Calculated properties

digallium triselenide (110) surface (space group No. 109), terminated by a half layer of Ga2Se2, with Se beneath by r2SCAN+rVV10 => theoretical gap at face 2.28 eV
C7H6NNaO3S2 (012) surface (space group No. 19), terminated by O (out of NaHOS), with H, H, H, NaHS (out of NaHOS) and HO beneath by r2SCAN+rVV10 => outer atoms move out from slab middle (O) -0.16 Å